{"compound": "tBuCOOH adsorbed on α-cristobalite SiO2(101) with 2.4 OSiMe3 and 2.4 OH per nm²", "system": "coverage 0.61 per nm², intact", "method": "r²SCAN+rVV10", "remark": "one of several forms of this termination; at best metastable, as a reacted form is lower in r2SCAN+rVV10", "deformation energy of the surface [eV]": 0.11, "deformation energy of the adsorbate [eV]": 0.03, "interaction energy of the deformed adsorbate and surface [eV]": -0.87, "nonlocal dispersion term of the adsorption energy [eV]": -0.37}